Formula; Space group; System; Method; Net spin on all the C atoms [electrons]; Net spin on all the O atoms [electrons]; Net spin on all the Si atoms [electrons]
3C-SiC; F-43m; O on C's site next to a vacancy of C, 3C polytype, charge +1, spin 1/2, about Cs symmetry; HSE06; 0.36; -0.01; 0.65